HSE06 (partly with r2SCAN force constants) + T-matrix and Boltzmann transport gives Ag substituting for Zn in ZnInGaO$_4$ (IGZO) (R3m) (ordered model, charge +1, no free-carrier scattering, 1e20 defects/cm³, averaged over directions) (remark: the same calculation in r2SCAN missed its lab check on dopants that give free carriers; the defect's scattering is probably a little low; the real, disordered material conducts heat much less well) a 300 K lattice thermal conductivity with phonon MFPs boundary-limited to 20 nm of 4.92 W/m·K, a 300 K lattice thermal conductivity with phonon MFPs boundary-limited to 100 nm of 7.91 W/m·K and a 300 K lattice thermal conductivity with phonon MFPs boundary-limited to 1000 nm of 12.5 W/m·K.

DFT-PBEsol predicts that Na-substituted SrZrO$_3$ perovskite (2 Na replacing Sr, 1 O vacancy, 8-f.u. cell) (lowest arrangement found, stress-free, space group Pm, pseudocubic axes a ≤ b ≤ c) (remark: not checked against measurements; the cell is polar, so this may be a frozen ferroelectric's response; includes local shifts around the defects) has a P$_{ionic}$ from formal oxidation states of 6.4 μC cm⁻².

rev-vdW-DF2//r2SCAN+rVV10 predicts that the etch step (*Ge)GeF3 → *GeF + GeF2(g) (GeF2 leaving; once the site has reacted with 2 F2) on F-terminated Si$_{0.5}$Ge$_{0.5}$(100)-(2×1) surface with one F per dimer atom (1.22 nm² cell) (remark: r2SCAN+rVV10 missed its lab check on barriers; one random arrangement of the alloy; other bonds change too) has an activation energy of 0.88 eV, a reverse barrier from an intermediate of 0.85 eV and an overall activation barrier including product desorption (maximum energy increase from any state to a subsequent one) of 0.99 eV.

HSE06 ΔSCF on r2SCAN+rVV10 geometries predicts that a surface Ti atom (bonded to 5 O, and to N of the adsorbate; 0.3 Å below the adsorbate-free surface's top heavy atom) beside the adsorbed product of the step Ta(NMe2)5 → Ta(NMe2)4* + NMe2* on pristine (101) facet of anatase TiO$_2$ (coverage 0.86 per nm²) (remark: its lab check passed, but had no case like this; its calibration, in a metal, may not carry over; the product may have lower forms; less sure, as electrons probably drifted into a level that the hole pulls down; less sure for a transition metal in a compound) has a Ti 2p3/2 BE (vs. E$_{vac}$ of the adsorbate-free surface, one-point calibration to experiment) of 462.84 eV.

r2SCAN+rVV10 gives an unsupported 8-cation-layer (011) slab cleaved from ferroelectric o-Hf$_{0.5}$Zr$_{0.5}$O$_2$ (Pca21) (polar axis c, Hf and Zr in alternate planes, bare) (remark: not checked against measurements; it may have no barrier to the lower form; only metastable) a mean bond length in cation plane 1 from the P+ surface of 2.075 Å, a mean bond length in cation plane 2 from the P+ surface of 2.142 Å, a mean bond length in cation plane 3 from the P+ surface of 2.118 Å, a mean bond length in cation plane 4 from the P+ surface of 2.115 Å, a mean bond length in cation plane 5 from the P+ surface of 2.120 Å and a mean bond length in cation plane 6 from the P+ surface of 2.131 Å.

LAK on r2SCAN geometries predicts that InAlP$_2$ (P-4m2) with 1.56% of the P sites occupied by S (3.4×10²⁰ cm⁻³) (ordered alloy, periodic array of neutral dopants, at the undoped r2SCAN lattice, no spin-orbit coupling) (remark: not checked against measurements) has a free electrons per dopant of 1.

r2SCAN on HSE06 geometries predicts that a C–Y defect pair (C$_\text{Al}$–Y$_\text{Al}$) in sapphire (aluminum(III) oxide) (charge +2, spin 1/2, about C1 symmetry, nucleus: Al with 5 O at 1.80 to 1.95 Å, 1.85 Å from the atom with the most spin) (remark: the isotropic part lacks core polarization) has a ²⁷Al isotropic hyperfine coupling constant of -15.7 MHz and a ²⁷Al anisotropic hyperfine constant b (A∥ = a + 2b) of 0.70 MHz.

DFT (r2SCAN) gives Zn on Ga's site next to interstitial Li in beta-Ga2O3 (C2/m) (charge 0, on the Ga site with 6 O at 1.94 to 2.07 Å) (remark: such values missed their lab check) an initial-state O 1s core-level binding energy shift relative to the pristine crystal for an atom 4.2 Å from the defect center of 0.06 eV.

DD-r2SCAN predicts that a Lu–Lu defect pair (Lu$_\text{Hf}$–Lu$_\text{Hf}$) in monoclinic hafnium(IV) oxide (P2$_1$/c) (net spin 0 μB at charge 0 and 1 μB at charge -1, in a metastable form at charge -1) (remark: one charge is never the lowest (negative U); the carrier changes its orbital on the way; one vibration describes it poorly; from an extrapolated curve; such barriers missed their lab check, and real ones can be far lower) has a classical electron-capture energy barrier from the crossing of the configuration-coordinate curves, initial charge 0 of 0.00 eV and an electron capture barrier from Marcus theory (initial charge state 0) of 0.09 eV.

HSE06-D3(BJ)//r2SCAN+rVV10 with a CCSD(T) cluster correction gives the etch step (*N)2(*NH)SiF + CH3F(g) → (*N)2SiF2 + *NH(CH3) (CH3F breaking the Si-N back bond (to *NH)) on β-Si$_3$N$_4$(0001) with F and NH coverages of 6.0 and 6.0 nm⁻² (1.50 nm² cell) (remark: not checked against measurements; the path runs on past a lower adduct) a product energy minus the sum of the isolated reactant energies of 2.05 eV.

r2SCAN+rVV10 gives the etch step Br2(g) → Br (on a further Si) + Br (on a further Si), with the surface's Si-Si parted, and Si-H formed (the first reaction of Br2 near the Ge-Si back bond of (*Si)GeBr3) on H-terminated Si(111) (one H per surface Si atom) (1.15 nm² cell) a dipole change Δμ per cell along the outward surface normal (TS minus starting surface) of -0.53 e Å, a Hirshfeld atomic charge q(Si) of the reacting atom at the TS of 0.01 e, a Hirshfeld atomic charge q(Ge) of the reacting atom at the TS of 0.24 e and an outward supercell dipole with surface-bound products minus that of the starting surface of -0.32 e Å.

DFT (LDA) predicts that rutile TiO2 with 1 La for Ti and 1 V for Ti in 16 formula units (lowest arrangement found, stress-free, space group P1, the ideal rutile cell's axes a ≤ b, single domain at 0 K and fixed strain) (remark: the same calculation in r2SCAN+rVV10 missed its lab check; the rutile cell is partly reconstructed; the rutile cell can't hold a distortion that may lower it; the cell is polar, so this may be a frozen ferroelectric's response; undoped rutile TiO2 comes out much too soft) has a min. principal dielectric constant (static) of 74.3, a median eigenvalue of the static permittivity tensor ε$_s$ of 133 and a largest principal component of the total (electronic + ionic) static dielectric tensor of 229.

DFT (r2SCAN) gives interstitial titanium atom at a 30° Shockley partial dislocation in Ge (germanium) (Fd-3m) (Burgers vector 1/6⟨112⟩, line along ⟨110⟩, glide plane (111), core structure: glide set, with its core atoms paired along the line, one defect per 16.1 Å of line) (remark: this method missed its lab check in Si) a dislocation binding energy for a Fermi level 0.09 eV above the valence band maximum, positive if attractive of 0.33 eV and a dislocation binding energy for a Fermi level 0.23 eV above the valence band maximum, positive if attractive of 0.33 eV.

RPBE on r2SCAN+rVV10 geometries predicts that a shorted capacitor of polar (Pca21) ZrO2 (001) on Ti-ended TiN(111) and under Mo(110) (8 cation planes thick, rock-salt TiN and bcc Mo strained to fit the film, abrupt single-domain model, polarization counted from cubic fluorite, at the bottom electrode) (remark: the same calculation in r2SCAN+rVV10 missed its lab check; a band edge is near the Fermi level in r2SCAN+rVV10, so carriers may spill into the film; electrons in the film probably pin an interface's barrier; includes any change in the interface's bonding) has a switching-induced shift of the electron injection barrier (P away from minus toward the electrode) of 0.56 eV.

r2SCAN+rVV10 gives the band of the O-H stretch of OH bonded to Hf (one mode per cell) at the reacting site before the step O-HfCl2(OH)* + H2O → O-HfCl(OH)2* + HCl (earlier: HfCl4 binds at O-H and loses Cl as HCl, then H2O replaces the grafted group's Cl with OH, releasing HCl) on α-cristobalite SiO2(101) with 4.9 single silanols per nm² (1.6 nm² cell) an average bond length for the stretching mode of 0.963 Å and a longitudinal interatomic force constant (Cartesian IFC) of the bond of 49.5 eV/Å².

DD-PBE0 on HSE06 geometries predicts that an O–Zn defect pair (O$_\text{P}$–Zn$_\text{Ga}$) in zinc-blende gallium monophosphide (F-43m) (charge -1, spin 1/2, about Cs symmetry, nucleus: P with 4 Ga at 2.36 to 2.37 Å, 6.0 Å from the atom with the most spin, mean of 2 alike) (remark: this charge is never the stable one; the isotropic part lacks core polarization) has a ³¹P Fermi contact hyperfine constant of 71.2 MHz and a b(³¹P) (A∥ = a + 2b) of 5.10 MHz.